Simulation summary

formula & case & method & remark & harmonic wavenumber (intensity-weighted mean) [cm-1] \\
\hline
clean Si0.75Ge0.25(001)-2×1 & band of the antisymmetric deformation of SiH3 bonded to Si (2 modes per cell) at the reacting site after the step SiH4(g) → SiH3* + H* (at the two atoms of one dimer (bare Si and bare Si)), 2.4 nm² cell & PBEsol & the product may have lower forms & 885 \\